DFT results

PET-OMAD-S (machine-learned potential) gives HfTi3N2 (Amm2, no. 38) a bulk modulus B of 194 GPa.
PBE gives cadmium zirconate (CdZrO3) (R32, no. 155) a bulk modulus B of 133 GPa.
PBEsol gives InGa2Al2As5 (I-4m2, no. 119) a bulk modulus B of 67 GPa.
optB88-vdW predicts that Ca6N2BiSb (Fm-3m, no. 225) has a bulk modulus B of 58 GPa.
MACE-MPA-0 (machine-learned potential) predicts that Li8SnWO8 (P-1, no. 2) has a bulk modulus B of 66 GPa.
PET-OMat-S (machine-learned potential) predicts that CsRbAgInCl6 (F-43m, no. 216) has a bulk modulus B of 25 GPa.
MACE-MPA-0 (machine-learned potential) gives HfThSi2O8 (I-4m2, no. 119) a bulk modulus B of 173 GPa.
SevenNet-l3i5 (machine-learned potential) predicts that In5AlGa2P3Sb5 (Pm, no. 6) has a bulk modulus B of 44 GPa.